DFT results

non-crystalline InGaZnO4 formed by cooling at 3 kelvin per picosecond, O atom (bonded to 1 In, 2 Ga and 1 Zn; 2.73 Å from the defect) at an O vacancy holding two H (charge 0; as two H on metals; the missing O was bonded to 2 In, 1 Ga and 1 Zn; nearest metals Ga at 1.7 Å, Zn at 2.0 Å, In at 2.2 Å, In at 2.6 Å and Zn at 3.3 Å); LAK on r2SCAN geometries (remark: such values missed their lab check; a learned potential made the glass; the sign means little, as η is near 1); quadrupole coupling C_Q of ¹⁷O: -2.25 MHz
amorphous In-Zn oxide (In:Zn = 1:5), O atom (bonded to 4 Zn; 3.19 Å from the defect) at interstitial H (charge -1; as H on metal; nearest metals Zn at 1.6 Å, Zn at 1.7 Å, Zn at 2.7 Å, Zn at 2.7 Å and Zn at 2.8 Å); LAK on r2SCAN geometries (remark: such values missed their lab check; a learned potential made the glass; usually not the lowest form at this charge; the sign means little, as η is near 1); quadrupole coupling C_Q of ¹⁷O: -3.02 MHz
amorphous In-Zn oxide (In:Zn = 1:1), O atom (bonded to 3 In and 1 Zn at 1.92 to 2.26 Å), defect-free, quenched sample 4; HSE06 on r2SCAN geometries (remark: such values missed their lab check; a learned potential made the glass; the sign means little, as η is near 1); quadrupole coupling C_Q of ¹⁷O: -1.87 MHz
amorphous phase of In-Ga-Zn-O with 3:2:1 cation stoichiometry, O atom (bonded to 3 In and 1 Ga; 2.58 Å from the defect) (the lower in coupling of 2 such) at an O vacancy holding one H (charge +1; as H on metal; the missing O was bonded to 2 In and 2 Ga; nearest metals Ga at 2.1 Å, In at 2.2 Å, In at 2.2 Å, Ga at 2.4 Å and In at 3.5 Å); HSE06 on r2SCAN geometries (remark: such values missed their lab check; a learned potential made the glass); quadrupole coupling C_Q of ¹⁷O: -3.22 MHz
amorphous phase of In-Ga-Zn-O with 5:1:3 cation stoichiometry, O atom (bonded to 1 In and 3 Zn; to 2 In and 2 Zn without the defect; 3.04 Å from the defect) at interstitial H (charge -1; as a hydroxyl; nearest metals Zn at 2.4 Å, In at 2.5 Å, In at 2.6 Å, In at 2.9 Å and In at 3.1 Å); LAK on r2SCAN geometries (remark: such values missed their lab check; a learned potential made the glass; it may ionize in a larger cell; metals trap two of the electrons, and in HSE06 such forms are almost never as stable as charge +1; includes a lasting rearrangement of the glass); quadrupole coupling C_Q of ¹⁷O: 2.00 MHz
amorphous In-Ga-Zn oxide (In:Ga:Zn = 3:1:2), O atom (bonded to 1 In, 1 Ga and 2 Zn; 3.45 Å from the defect) at interstitial H (charge -1; as a hydroxyl; nearest metals Zn at 2.4 Å, Zn at 2.4 Å, Zn at 2.6 Å, In at 2.6 Å and In at 2.7 Å); HSE06 on r2SCAN geometries (remark: such values missed their lab check; a learned potential made the glass; it may ionize in a larger cell; metals trap two of the electrons, and in HSE06 such forms are almost never as stable as charge +1); quadrupole coupling C_Q of ¹⁷O: 2.20 MHz
amorphous phase of In-Ga-Zn-O with 2:1:1 cation stoichiometry, O atom (bonded to 4 In at 2.10 to 2.41 Å), defect-free, quenched sample 5; r2SCAN meta-GGA (remark: such values missed their lab check; a learned potential made the glass); quadrupole coupling C_Q of ¹⁷O: 1.78 MHz; field-gradient asymmetry η: 0.88
amorphous phase of In-Ga-Zn-O with 1:3:2 cation stoichiometry, O atom (of a hydroxyl; neighbours Ga at 1.88 Å (which has 4 O), In at 2.14 Å (5 O); H at 1.007 Å; 1.01 Å from the defect) at interstitial H (charge +1; as a hydroxyl; nearest metals Ga at 2.4 Å, In at 2.7 Å, In at 2.7 Å, Ga at 3.0 Å and Zn at 3.3 Å); LAK on r2SCAN geometries (remark: such values missed their lab check; a learned potential made the glass); quadrupole coupling C_Q of ¹⁷O: 5.69 MHz; field-gradient asymmetry η: 0.68